Calculated properties

At the rVV10 level, monoclinic Te<sub>4</sub>AsP<sub>3</sub>Se<sub>2</sub> in Cm (remark: doubtful: the cell and its end members may not have kept one structure) shows an energy of mixing ΔE<sub>mix</sub> (reference states: Te<sub>2</sub>As<sub>2</sub>Se and Te<sub>2</sub>P<sub>2</sub>Se, both in space group R-3m) of -2.739 meV/atom.